Simulation summary

DFT (PBEsol) predicts that linzhiite (FeSi2) has a DOS near EF (about ±0.4 eV) of 0.413 states/eV per atom.
DFT (PBEsol) gives a tellurium dopant on an arsenic site (site 4 of 4) in AlB3As4 (#160) (1-in-16 replacement) a DOS near EF (about ±0.4 eV) of 0.167 states/eV per atom.
DFT (PBEsol) predicts that a niobium dopant on a zirconium site in ZrMoSi4C6 (#25) (1-in-4 replacement) has a DOS near EF (about ±0.4 eV) of 0.225 states/eV per atom.
r2SCAN meta-GGA gives a tin dopant on an aluminum site in MgY2Al (#123) (1-in-8 replacement) a DOS near EF (about ±0.4 eV) of 0.628 states/eV per atom.
r2SCAN+rVV10 gives a neutral zirconium vacancy defect (next to 12 Cr and 4 Zr) in Zr3Cr8Al (#156) (36-atom simulation cell) a DOS near EF (about ±0.4 eV) of 1.036 states/eV per atom.
DFT (PBEsol) gives a neutral Y-on-Sc antisite (next to 12 Sc) in YSc4 (I4/mmm) (25-atom cell) a DOS near EF (about ±0.4 eV) of 1.721 states/eV per atom.
r2SCAN meta-GGA predicts that Sn substituting for In (next to 4 Ca, 2 Ga and 6 In) in Ca2In5Ga (I4/mmm) (1 in 20) has a DOS near EF (about ±0.4 eV) of 0.455 states/eV per atom.
N12 gives Nb7Fe6 (#166) a DOS near EF (about ±0.4 eV) of 1.240 states/eV per atom, a spin polarization near EF of -12.47 % and a largest single-site spin moment (m_max) of 1.428 μ_B.
HSE06 hybrid DFT predicts that a neutral Pt vacancy in YPtPdIn (P63mc) (32-atom cell) has a DOS near EF (about ±0.4 eV) of 0.458 states/eV per atom.
N12 predicts that a hafnium dopant on a titanium site in TiTa2NiSi4 (#25) (1-in-4 replacement) has a DOS near EF (about ±0.4 eV) of 0.575 states/eV per atom.
BEEF-vdW gives CaGa2Al (#62) a DOS near EF (about ±0.4 eV) of 0.302 states/eV per atom.
OFR2 gives MoCS (#36) a DOS near EF (about ±0.4 eV) of 0.224 states/eV per atom.
r2SCAN meta-GGA predicts that an oxygen dopant on a nitrogen site (site 5 of 5) in HfZr3NbN5 (#8) (1-in-15 replacement) has a DOS near EF (about ±0.4 eV) of 0.315 states/eV per atom.
DFT (PBEsol) gives a neutral aluminum antisite on the platinum site in YPtZnAl2 (#107) (25-atom simulation cell) a DOS near EF (about ±0.4 eV) of 0.437 states/eV per atom.
HSE06 hybrid DFT predicts that a gallium dopant on an indium site in LaNi2In (#51) (1-in-8 replacement) has a DOS near EF (about ±0.4 eV) of 0.420 states/eV per atom.
r2SCAN+SOC gives an aluminum dopant on a germanium site in Ni5CuGe2 (#55) (1-in-8 replacement) a DOS near EF (about ±0.4 eV) of 0.460 states/eV per atom.
r2SCAN meta-GGA gives Sr2Ni4SnSb3 (#115) a DOS near EF (about ±0.4 eV) of 0.566 states/eV per atom.
SG4 predicts that Zr substituting for Ag (site 1 of 2) in 4H-Ag (P63/mmc) (1 in 36) has a DOS near EF (about ±0.4 eV) of 0.332 states/eV per atom.
r2SCAN meta-GGA predicts that a lead dopant on an indium site (site 3 of 7) in In7N3P3As (#8) (1-in-14 replacement) has a DOS near EF (about ±0.4 eV) of 0.127 states/eV per atom.
r2SCAN meta-GGA predicts that VMoO5 (#85) (remark: doubtful: the average over energy may be far from the value at the Fermi level itself, and can even change the other way) has a DOS near EF (about ±0.4 eV) of 0.088 states/eV per atom.
HSE06 hybrid DFT gives a germanium dopant on a gallium site in Zr6CuGa2 (#157) (1-in-12 replacement) (remark: doubtful: the cells may differ in a second way, such as a distortion that only some of them made, so their differences needn't come from the stated change) a DOS near EF (about ±0.4 eV) of 0.758 states/eV per atom.
r2SCAN meta-GGA gives a neutral Ta vacancy (site 3 of 3) in HfTa3N6 (P21/m) (40-atom cell) a DOS near EF (about ±0.4 eV) of 0.121 states/eV per atom.
DFT-LDA gives Se (#221) a DOS near EF (about ±0.4 eV) of 0.498 states/eV per atom.
r2SCAN+SOC predicts that a neutral hafnium vacancy defect (site 3 of 3) in Hf5C3Sn2 (#12) (30-atom simulation cell) has a DOS near EF (about ±0.4 eV) of 0.288 states/eV per atom.